Formula	Symmetry	Case	Method	Result
Ti3C	R-3, rhombohedral	-	DFT (r2SCAN)	total magnetic moment per atom 0.00 μB/atom
In2IrO5	Pc	-	DFT (r2SCAN)	theoretical density 8.63 g cm⁻³; formation energy with respect to competing phases 87 meV atom⁻¹; cohesive energy per atom 4.69 eV atom⁻¹; total density of states (TDOS) at EF 0.16 per eV per atom
Al3ZnO5	P21/m, monoclinic	no spin	DFT (r2SCAN)	volume per atom 10.9 Å^3/atom
Os8Ta12C11	P-3, trigonal	-	DFT (r2SCAN)	volume per atom 12.2 Å^3/atom